DFT results

transition-state theory on rev-vdW-DF2//r2SCAN+rVV10 run on Si(100)-(2×1)-H with singly H-terminated dimer atoms, reaction Si-H* + InMe3 → Si-InMe2* + CH4 (ligand exchange on a hydrogen-ended surface), in-plane supercell area 1.18 nm² (remark: not checked against measurements) finished: log10 of the gas-surface reaction rate in s⁻¹ per free site at a reactant gas pressure of 1 Torr and 100 °C = -8.2, log10 of the gas-surface reaction rate in s⁻¹ per free site at a reactant gas pressure of 1 Torr and 200 °C = -6.4, log10 of the gas-surface reaction rate in s⁻¹ per free site at a reactant gas pressure of 1 Torr and 300 °C = -5.3, log10 of the gas-surface reaction rate in s⁻¹ per free site at a reactant gas pressure of 1 Torr and 400 °C = -4.4, common logarithm of the rate constant in s⁻¹ for the adsorbed reactant to cross the barrier at 100 °C = -1.0, common logarithm of the rate constant in s⁻¹ for the adsorbed reactant to cross the barrier at 200 °C = 1.8
r2SCAN meta-GGA run on amorphous InGaZnO4, O atom (bonded to 3 In and 1 Ga at 2.04 to 2.38 Å), defect-free, quenched sample 5 (remark: such values missed their lab check; a learned potential made the glass) finished: nuclear quadrupole coupling constant C_Q of ¹⁷O = -1.18 MHz, EFG tensor asymmetry = 0.75
harmonic transition-state theory on r2SCAN+rVV10//rev-vdW-DF2 run on elementary step CH3NCH* + O* → CH3NC* + OH* on Ru(0001) (remark: the same calculation in rev-vdW-DF2 missed its lab check on barriers) finished: log₁₀(k1/s⁻¹), forward step, per site with θ = 1 for each adsorbed reactant, T = 200 °C = -5.7, log₁₀(k1/s⁻¹), forward step, per site with θ = 1 for each adsorbed reactant, T = 300 °C = -2.2, log₁₀(k1/s⁻¹), forward step, per site with θ = 1 for each adsorbed reactant, T = 400 °C = 0.3, log₁₀(k_−1/s⁻¹), reverse step, per site with θ = 1 for each reacting adsorbate, T = 300 °C = 3.3
CCSD(T)//ωB97X-D3(BJ) run on oxidative addition RhCl(CO)2(g) + CH4(g) → RhH(CH3)Cl(CO)2(g) (remark: the same calculation in ωB97M-V missed its lab check on transition metals' reaction enthalpies) finished: enthalpy change of the reaction at 298 K = 44.7 kJ/mol